{"compound": "orthorhombic silicon carbodiimide nitride (Si2CN4)", "space_group": "Aea2", "system": "Cu_i", "method": "DD-RSH-CAM", "closest copper–nitrogen distance, charge state -5 [Å]": 2.19}